Simulation summary

Formula, Symmetry, System, Functional, "Near-Fermi-level density of states (DOS, window half-width ≈ 0.4 eV) [states/eV per atom]", Spin polarization around the Fermi energy [%], Total magnetic moment per cell [μB], Maximum local spin moment [μB]
ZrTaCoSi2, I-4m2, "Pt substituting for Co, 1 in 5", GGA-PBEsol, 0.826, -4.19, 5.608, 0.958